Computed values

CsTbS2 (space group R-3m) was studied in r²SCAN, where its largest single-site spin moment (m_max) equals 5.809 Bohr magnetons.
Within optPBE-vdW, a neutral F interstitial in SrCaCr2O8 (space group I-4m2) (36-atom cell) is found to have a calculated energy of the lowest unoccupied state relative to the highest occupied state of 0.945 eV.
Within GW (G₀W₀@r2SCAN), In2Ga2SnO8 (space group P-1) is found to have a calculated width of the largest electronic gap close to E_F of 3.317 eV and a calculated energy of the lowest unoccupied state relative to the highest occupied state of 3.317 eV.
The (010) surface of AgZnGaSe3 (space group Cm) (thickness t = 6.0 Å) was studied in HSE, where its mean distance to the closest neighbouring atom equals 2.416 Å, its distance between the top and bottom atomic planes of the slab equals 4.711 Å and its min. internuclear distance equals 2.321 Å.